| Formula | Symmetry | Method | Calculated band gap with spin-orbit coupling [eV] |
|---|---|---|---|
| Ba4InO12Ta2Tl | #88 | HSE06 hybrid DFT | 4.24 |